First-principles data

PBE0-D3(BJ)//ωB97X-D3(BJ) predicts that the gas-phase abstraction Ru(PhEt)(chd) + F → Ru(cyclo[C(CHCH3)CHCHCHCHCH])(chd) + HF (PhEt: ethylbenzene, chd: 1,3-cyclohexadiene) (remark: the same calculation in ωB97M-V missed its lab check on transition metals' reaction enthalpies) has a Δ_rH(298 K) of -190.1 kJ mol⁻¹.
HSE06 gives a near-interface V_O–H complex for SiO2 on Si0.75Ge0.25(001) pseudomorphically strained to Si (in the amorphous SiO2, 5.6 Å away from interface 1) (remark: one site in one model; one charge is only metastable; this method missed its lab check) an E(0/-1) − E_V, with E_V of Si0.75Ge0.25 of 1.53 eV.
r2SCAN+rVV10 predicts that a wurtzite Al0.67Sc0.33N(0001) film sandwiched between Ti-terminated TiN(111) electrodes under short-circuit conditions (8 cation planes thick, ordered alloy with zigzag chains of the rarer cation, rock-salt TiN strained to fit the film, abrupt single-domain model, polarized from bottom to top, with one N vacancy in the layer of cation plane 2 from the bottom, one per 55 Å², neutral cell, planes counted from the interface that the polarization points away from) (remark: not checked against measurements; the electrode is strained by up to 5.6%) has an out-of-plane polar cation–anion displacement δ_z in cation plane 1 of 0.56 angstrom, an out-of-plane polar cation–anion displacement δ_z in cation plane 2 of 0.53 angstrom, an out-of-plane polar cation–anion displacement δ_z in cation plane 3 of 0.55 angstrom, an out-of-plane polar cation–anion displacement δ_z in cation plane 4 of 0.56 angstrom, an out-of-plane polar cation–anion displacement δ_z in cation plane 5 of 0.55 angstrom and an out-of-plane polar cation–anion displacement δ_z in cation plane 6 of 0.55 angstrom.
r2SCAN ΔSCF on r2SCAN+rVV10 geometries predicts that an O atom (in C3H8O2V; bonded to V) of the adsorbed product of the step O-VO(OiPr)2* → O-VHO(OiPr)* + Me2C=O (earlier: VO(OiPr)3 binds at O-H and loses OiPr as iPrOH) on SiO2(101) (α-cristobalite, single SiOH: 4.9 nm⁻²) (0.61 nm⁻² coverage) (remark: its lab check passed, but had no case like this; the product may have lower forms) has a binding energy E_b of the oxygen 1s level with respect to the vacuum level of the surface without adsorbates (calibrated to one measured line) of 536.90 eV, a ΔBE(O 1s) vs. the substrate peak of -1.07 eV, an O 1s CLS in the initial-state approximation, relative to the substrate peak of 0.20 eV and an O 1s final-state shift vs. the substrate line of -1.27 eV.
r2SCAN+rVV10 gives Cd replacing B next to a vacant N site in a free-standing h-BN monolayer (remark: the electrons may not be bound; the conduction band edge is a weakly bound state; such values missed their lab check) an E_c − ε(-/2-) of -0.79 eV.
r²SCAN predicts that magnesium diffusing by the vacancy mechanism in CNTi2 in I41/amd (atomically ordered alloy, impurity substituting for titanium and paired with a vacant titanium site) (remark: this method missed its lab check) has an activation energy for diffusion with a frozen-in vacancy concentration of 4.40 eV.
rev-vdW-DF2 predicts that subsurface interstitial B under the Si-terminated MnP-type RhSi(011) surface (axes b < a < c, 1.3 B atoms/nm², most stable site up to 2.15 Å deep) (remark: metastable, as a structure with a displaced host atom lies lower) has a Δr_max (host atoms) of 0.29 angstrom and a lattice distortion energy of the host of 0.70 eV.
r2SCAN+rVV10//rev-vdW-DF2 gives CH3N* dissociating to CH3* + N* on Al/Cu-terminated η2-CuAl(001) (b < c < a) (remark: the same calculation in rev-vdW-DF2 missed its lab check) an energy barrier for the surface reaction from the adsorbed initial state of 1.83 eV.
r²SCAN gives an O atom (bonded to 3 In at 2.07 to 2.08 Å) in non-crystalline In–Ga–Zn oxide with [In]:[Ga]:[Zn] = 5:1:6 (quenched structure 5, no defects) (remark: such values missed their lab check; a learned potential made the glass) a ¹⁷O quadrupole coupling constant (C_Q) of 4.76 MHz and an asymmetry parameter of the nuclear quadrupole interaction of 0.28.
rev-vdW-DF2//r2SCAN+rVV10 predicts that the reaction O-InMe2* + OH → O-InMe(OH)* + Me (ligand's substitution by a radical; following O-H* + InMe3 → O-InMe2* + CH4; the grafted In is bonded to one O and one OH of the surface) on hydroxylated bixbyite In2O3(111), with 3.4 bridging OH per nm² (1.78 nm² cell) (remark: not checked against measurements; the surface has already gained unpaired spins) has an adsorption energy prior to reaction, negative for binding of -1.48 eV.
HSE06 gives the Sn_{P} defect in ordered Ga0.75Al0.25P in P-43m (ordered alloy, chemical potentials referenced to the elemental phases) (remark: not checked against measurements) a defect formation enthalpy with the Fermi energy at midgap of 2.62 eV, a favoured charge state with the Fermi energy at the middle of the band gap of -1 e, a formation energy in the +1 charge state with the Fermi level at the valence band maximum of 2.64 eV, a formation energy in the 0 charge state with the Fermi level at the valence band maximum of 3.03 eV and a formation energy in the -1 charge state with the Fermi level at the valence band maximum of 3.77 eV.
r²SCAN gives an In vacancy near the interface of Al2O3 on In-terminated InP(001) (3.5 Å into the InP from interface 1, the upper cation-terminated (001) face of InP against Al2O3, at a site bonded to 4 P) (remark: one site in one model; a metastable level in HSE06; the same calculation in HSE06 missed its lab check) an E(-2/-3) − E_V, with E_V of InP of 0.85 eV.
r²SCAN gives a Zn atom (bonded to 4 O; to 5 O without the defect; 2.39 Å from the defect) at an O vacancy (charge +2; the missing O was bonded to 2 Ga and 1 Zn; nearest metals Ga at 2.3 Å, Zn at 2.4 Å, Ga at 2.6 Å, Ga at 3.5 Å and Ga at 3.6 Å) in non-crystalline In–Ga–Zn oxide with [In]:[Ga]:[Zn] = 1:4:1 (remark: not checked against measurements; a learned potential made the glass; without the cell's charged background, about 0.2 eV higher per unit of positive charge; with the core hole its sign may differ) an initial-state Zn 1s core-level binding energy shift relative to the Zn average in the defect-free film of 0.23 eV and a defect-induced initial-state shift in the Zn 1s binding energy of the same atom of 0.64 eV.
harmonic transition-state theory on RPBE//rev-vdW-DF2 predicts that the reaction CH2C(CH2)NC* → CH2CCH2* + CN* on Ni-terminated δ-Ni2Si(100) (axes b < a < c) precovered with 7.6 Si per nm² (1.05 nm² surface supercell) (remark: the barrier may be too high, as the path starts above the reactants' lowest state) has a log10 of the forward rate coefficient in s⁻¹ at 200 °C of 0.8, a log10 of the forward rate coefficient in s⁻¹ at 300 °C of 3.1, a log10 of the forward rate coefficient in s⁻¹ at 400 °C of 4.7 and a log10 of the reverse rate coefficient in s⁻¹ per surface site at 300 °C, for unit coverages of the reacting species of 4.0.
RPBE on r2SCAN+rVV10 geometries predicts that one Nb atom on free-standing monolayer 1T-SnS2 with one S vacancy in the upper face (remark: the same calculation in r2SCAN+rVV10 missed its lab check; may not be converged) has a ΔE_TS for atom permeation, referenced to the gas-phase atom of -4.97 eV and a saddle-point energy for permeation through the sheet, relative to an adatom on the pristine sheet of 0.19 eV.
RPBE predicts that N at the coincidence-site interface formed by joining Cu(111) to Mo(110) (solute coverage 1 atom per 1.11 nm², 10:8 coincidence cell, 5.3° rotation, Mo strained 0.3% and -1.7%) (remark: not checked against measurements; an idealized interface, with no sites tried inside the Mo) has an E_seg at the most stable segregation site, relative to an interstitial site in bulk Cu (negative if bound) of -2.58 eV.